Simulation summary

Crystal, Space group, System, Theory, In-P bond length (most elongated bond) under a biaxial strain of 10% [Å], In-P bond length (most elongated bond) under a biaxial strain of 12% [Å], In-P bond length (most elongated bond) under a biaxial strain of 14% [Å], In-P bond length (most elongated bond) under a biaxial strain of 16% [Å], In-P bond length (most elongated bond) under a biaxial strain of 18% [Å], In-P bond length (most elongated bond) under a biaxial strain of 20% [Å]
indium monophosphide (InP), F4̄3m, "biaxial tension, ε_xx = ε_yy, σ_zz = 0, z ⊥ (100)", r²SCAN, 2.638, 2.656, 2.674, 2.694, 2.714, 2.730